1. subsurface S migration toward the (0001) surface of Ru, S coverage 1.7 nm⁻², outward, lowest-energy site at 2.15–4.3 Å depth → lowest-energy surface site: BEEF-vdW on rescaled rev-vdW-DF2 geometries (remark: not checked against measurements; metastable, as a structure with a displaced host atom lies lower; the saddle leads to a state with a displaced host atom; not the effective barrier, as the route passes a lower minimum that would trap the atom) energy of the saddle point relative to the starting site (without zero-point energy) 0.10 eV
2. a rearranged form of α-cristobalite SiO2(101) with NH2, after adsorbing 2.5 HF per nm², 1.63 nm² cell: r2SCAN+rVV10 (remark: the surface is metastable, as it has a lower form) shift of the vacuum level from the unmodified surface (against the potential deep in the slab) 0.87 eV